DFT results

| formula | space group | system | theory | remark | ¹³C hyperfine tensor eigenvalue with the smallest absolute value [MHz] | A(¹³C) principal value (second largest in magnitude) [MHz] | largest-magnitude principal component of the carbon-13 HFC tensor [MHz] | core-polarization contribution to the ¹³C isotropic hyperfine coupling constant [MHz] |
|---|---|---|---|---|---|---|---|---|
| 4H-SiC | P63mc | F on C's site next to a vacancy of Si, 4H polytype, charge +2, spin 3/2, on the hexagonal site of Si and the quasi-cubic site of C, about Cs symmetry, nucleus: C with 4 Si at 1.87 to 1.90 Å, 2.91 Å from the atom with the most spin, mean of 2 alike | HSE06 hybrid DFT | a state with opposed spins is lower; not HSE06's ground state | 4.76 | 4.86 | 9.67 | -1.56 |